Calculated properties

compound; space group; case; method; remark; result
tetragonal CaCu2Ge2; I4/mmm; -; r2SCAN; not checked against measurements; "square of the intraband plasma energy along the a axis 29.9 eV²; c-axis Drude plasma energy squared 48.0 eV²"
cubic ordered Mg0.5Cd0.5Ag; Fm-3m; -; r2SCAN; not checked against measurements; squared free-carrier (Drude) plasma energy 76.5 eV²
trigonal tantalum heminitride; P-3m1; -; r2SCAN+SOC; not checked against measurements; "square of the intraband plasma energy along the a axis 29.5 eV²; c-axis Drude plasma energy squared 51.2 eV²"
L12 PtCu3; -; -; PBEsol; not checked against measurements; squared free-carrier (Drude) plasma energy 43.8 eV²
cubic PdAl2; Fm-3m; -; PBEsol; not checked against measurements; squared free-carrier (Drude) plasma energy 70.1 eV²
body-centered cubic vanadium metal; -; -; PBEsol; not checked against measurements; squared free-carrier (Drude) plasma energy 71.1 eV²
fcc metallic lead; -; -; PBEsol; "not checked against measurements; the lattice has imaginary phonons at 295 K in one or more functionals"; squared free-carrier (Drude) plasma energy 90.5 eV²
LuRh3B2; P6/mmm; -; RPBE; not checked against measurements; "square of the intraband plasma energy along the a axis 6.95 eV²; c-axis Drude plasma energy squared 54.4 eV²"
cubic LiPtGa2; Fm-3m; -; RPBE; not checked against measurements; squared free-carrier (Drude) plasma energy 48.8 eV²
L12 TaRh3; -; -; r2SCAN+SOC; not checked against measurements; squared free-carrier (Drude) plasma energy 30.9 eV²
Cu3Ti-type Cu3Sn; -; a < b setting; r2SCAN+SOC; not checked against measurements; "square of the intraband plasma energy along the a axis 58.9 eV²; squared Drude plasma frequency (ħω_p)² along b 55.2 eV²; c-axis Drude plasma energy squared 52.3 eV²"
L12 zirconium trialuminide; Pm-3m; -; r2SCAN+SOC; not checked against measurements; squared free-carrier (Drude) plasma energy 46.3 eV²
L12 NbRu3; Pm-3m; -; RPBE; not checked against measurements; squared free-carrier (Drude) plasma energy 59.3 eV²
211 MAX phase Ta2AlC; -; -; RPBE; not checked against measurements; "square of the intraband plasma energy along the a axis 31.4 eV²; c-axis Drude plasma energy squared 6.32 eV²"
L12 Al3Lu; Pm-3m; -; RPBE; not checked against measurements; squared free-carrier (Drude) plasma energy 36.6 eV²
tetragonal pentamolybdenum trisilicide; I4/mcm; -; r2SCAN; not checked against measurements; "square of the intraband plasma energy along the a axis 12.5 eV²; c-axis Drude plasma energy squared 10.4 eV²"
AuCu3-type ScPd3; -; -; RPBE; not checked against measurements; squared free-carrier (Drude) plasma energy 21.4 eV²
CrB-type HfAl; Cmcm; -; r2SCAN+SOC; not checked against measurements; "square of the intraband plasma energy along the a axis 42.0 eV²; squared Drude plasma frequency (ħω_p)² along b 12.3 eV²; c-axis Drude plasma energy squared 13.9 eV²"
hexagonal YNi4B; P6/mmm; -; RPBE; not checked against measurements; "square of the intraband plasma energy along the a axis 6.84 eV²; c-axis Drude plasma energy squared 21.0 eV²"
hcp calcium metal; -; -; RPBE; not checked against measurements; "square of the intraband plasma energy along the a axis 9.81 eV²; c-axis Drude plasma energy squared 15.7 eV²"
L12 LaSn3; Pm-3m; -; RPBE; "not checked against measurements; the lattice has imaginary phonons at 295 K in one or more functionals"; squared free-carrier (Drude) plasma energy 45.2 eV²
hexagonal Laves phase ScRu2; -; -; RPBE; not checked against measurements; "square of the intraband plasma energy along the a axis 11.9 eV²; c-axis Drude plasma energy squared 22.0 eV²"
CaZn5; P6/mmm; -; RPBE; not checked against measurements; "square of the intraband plasma energy along the a axis 33.0 eV²; c-axis Drude plasma energy squared 45.1 eV²"
NiAs-type platinum monobismuthide; -; -; RPBE; not checked against measurements; "square of the intraband plasma energy along the a axis 51.5 eV²; c-axis Drude plasma energy squared 38.1 eV²"
NiAs-type IrSn; -; -; RPBE; not checked against measurements; "square of the intraband plasma energy along the a axis 42.8 eV²; c-axis Drude plasma energy squared 24.6 eV²"
cubic RhZn; Pm-3m; -; PBEsol; not checked against measurements; squared free-carrier (Drude) plasma energy 51.1 eV²
trigonal Cu2Al3; P-3m1; -; PBEsol; not checked against measurements; "square of the intraband plasma energy along the a axis 40.2 eV²; c-axis Drude plasma energy squared 32.9 eV²"
L12 NbRh3; -; -; PBEsol; not checked against measurements; squared free-carrier (Drude) plasma energy 33.0 eV²
hexagonal Ni3Sn; P63/mmc; -; r2SCAN; not checked against measurements; "square of the intraband plasma energy along the a axis 11.2 eV²; c-axis Drude plasma energy squared 27.1 eV²"
cubic Li2IrIn; F-43m; -; r2SCAN+SOC; not checked against measurements; squared free-carrier (Drude) plasma energy 33.5 eV²
cubic LiRhAl2; Fm-3m; -; RPBE; not checked against measurements; squared free-carrier (Drude) plasma energy 49.3 eV²
MgCuSn; F-43m; -; r2SCAN; not checked against measurements; squared free-carrier (Drude) plasma energy 50.7 eV²